Computed values

PBE run on Sn3Ge4Si5 (P3m1), neutral Ge-on-Sn antisite (site 3 of 3), 36-atom cell finished: calculated widest gap in the density of states around EF = 0.230 eV, calculated gap between the highest occupied and lowest unoccupied levels = 0.230 eV
WC run on karrooite (MgTi2O5) (Cmcm), (001) surface, 5.1 Å film finished: IP = 6.06 eV
PW91 run on rhombohedral ordered Hf0.4Zr0.6N (R-3m) finished: average DOS within approximately ±0.4 eV of the Fermi level = 0.318 states/eV per atom
PBE run on Ge3SiO8 (P2/m), N substituting for O (site 3 of 4), 3.12% N finished: lattice parameter a = 4.429 Å, unit-cell parameter b = 2.856 Å, unit cell dimension c = 8.880 Å, average distance from the dopant site to its 3 nearest neighbors = 1.890 Å, ΔV_atom/V_atom = 0.464 %
r²SCAN+D3(BJ) run on monoclinic Mo4S3Se4Te (Pm) finished: lattice parameter a = 5.670 Å, unit-cell parameter b = 3.278 Å, unit cell dimension c = 12.93 Å
PBEsol run on Ni2Cu3, (001) slab, about 13 Å thick ({110} on the underlying cubic axes), with Ir for the outermost Ni finished: average DOS within approximately ±0.2 eV of the Fermi level = 1.007 states/eV per atom
PBE run on tetragonal Li2Pd4BiAsO8 (P4mm) finished: calculated energy gap = 0.49 eV
r2SCAN run on cadmium oxide, (001) slab, about 12 Å thick, with Sr for the outermost Cd finished: calculated minimum direct band gap = 1.395 eV
HSE06@PBE run on monoclinic ordered Si0.5Ge0.5 (Cm) finished: calculated widest gap in the density of states around EF = 0.630 eV, calculated gap between the highest occupied and lowest unoccupied levels = 0.630 eV [measured: Si0.5Ge0.5 (alloy, amorphous): optical gap 1.45 eV (film, hydrogenated a-Si,Ge:H, about 50 at.% Ge, glow discharge, Tauc plot)]
LDA run on RbAsF6 (R-3), (11-20) surface, 11.4 Å film finished: EA = 4.15 eV
PBE run on tetragonal HfTiTa2O8 (I4/mmm) finished: magnetic moment per atom = 0.16 Bohr magnetons per atom
PBE run on cubic Cs3CoF6 (Fm-3m) (remark: not the ground state) finished: average volume per atom = 22.0 Å³ per atom
PBE run on cubic perovskite barium zirconate, neutral Zr on the Ba site (ZrBa), 40-atom cell, from the pure elements finished: formation enthalpy = 3.81 eV
PBE run on YNi, (001) slab, about 11 Å thick, with Cr for the outermost Ni finished: average DOS within approximately ±0.2 eV of the Fermi level = 0.923 states/eV per atom, DOS spin polarization near EF = -12.71 %, largest atomic spin magnetic moment = 3.714 μ_B
HSE06@PBE run on monoclinic BaGa2As2(010) surface (P21/c), 9.9 Å film finished: calculated minimum direct band gap = 1.192 eV
PBE run on monoclinic ZrTa4C5 (C2/m), neutral interstitial O atom (O_i), 30-atom cell finished: average DOS within approximately ±0.4 eV of the Fermi level = 0.275 states/eV per atom